{"compound": "Zr₃AuN", "space_group": "I4/mcm", "method": "r2SCAN+rVV10", "magnetic moment per atom [μB per atom]": 0.00}
{"compound": "Sc₂ReIn", "space_group": "P4/mmm", "method": "r2SCAN", "magnetic moment per atom [μB per atom]": 0.00}
{"compound": "MoO₃", "space_group": "Ima2", "method": "r2SCAN+rVV10", "magnetic moment per atom [μB per atom]": 0.00}
{"compound": "CaYSe₂", "space_group": "P4/mmm", "method": "r2SCAN", "magnetic moment per atom [μB per atom]": 0.00}
{"compound": "K2PtTe", "space_group": "Cmcm", "method": "r2SCAN+rVV10", "magnetic moment per atom [μB per atom]": 0.00}
{"compound": "KBiTe", "space_group": "P4/nmm", "method": "r2SCAN+rVV10", "magnetic moment per atom [μB per atom]": 0.00}
{"compound": "CaICl₃", "space_group": "P2/m", "method": "r2SCAN+rVV10", "magnetic moment per atom [μB per atom]": 0.00}
{"compound": "K4Cu2Te5", "space_group": "Imm2", "method": "r2SCAN", "magnetic moment per atom [μB per atom]": 0.00}
{"compound": "PrLuO₃", "space_group": "Pnma", "method": "r2SCAN", "remark": "4f moments left out", "magnetic moment per atom [μB per atom]": 0.00}
{"compound": "RbZnScTe₃", "space_group": "Cmcm", "method": "r2SCAN+rVV10", "magnetic moment per atom [μB per atom]": 0.00}
{"compound": "MgRu₂Sb", "space_group": "Fm3̄m", "method": "r2SCAN", "magnetic moment per atom [μB per atom]": 0.00}
{"compound": "Ba(N₃)F", "space_group": "P4/nmm", "method": "r2SCAN", "magnetic moment per atom [μB per atom]": 0.00}
{"compound": "NaReO3", "space_group": "Pm-3m", "method": "PBEsol", "magnetic moment per atom [μB per atom]": 0.00}
{"compound": "NaBa₂Tl₉", "space_group": "P4/mmm", "method": "PBEsol", "magnetic moment per atom [μB per atom]": 0.00}
{"compound": "LiMg₂Hg₂", "space_group": "P4/mbm", "method": "r2SCAN", "magnetic moment per atom [μB per atom]": 0.00}
{"compound": "CaSnN2", "space_group": "R-3m", "method": "r2SCAN", "magnetic moment per atom [μB per atom]": 0.00}
{"compound": "MoS₂", "space_group": "C2/m", "method": "r2SCAN+rVV10", "magnetic moment per atom [μB per atom]": 0.00}
{"compound": "La₆PbBi", "space_group": "Fm3̄m", "method": "r2SCAN", "magnetic moment per atom [μB per atom]": 0.00}
{"compound": "Na₄MgGe", "space_group": "P4/nmm", "method": "r2SCAN", "magnetic moment per atom [μB per atom]": 0.00}
{"compound": "RbTaMoO₆", "space_group": "P4₁", "method": "r2SCAN", "magnetic moment per atom [μB per atom]": 0.00}
{"compound": "ordered Hg₀.₂₅Zn₀.₇₅Se", "space_group": "Pmm2", "method": "r2SCAN+rVV10", "magnetic moment per atom [μB per atom]": 0.00}
{"compound": "LiScIrGe", "space_group": "F4̄3m", "method": "PBEsol", "magnetic moment per atom [μB per atom]": 0.00}
{"compound": "LaPd₃", "space_group": "I4/mmm", "method": "r2SCAN+rVV10", "magnetic moment per atom [μB per atom]": 0.00}
{"compound": "hexagonal LaCl₃", "space_group": "P6₃/m", "method": "r2SCAN", "magnetic moment per atom [μB per atom]": 0.00}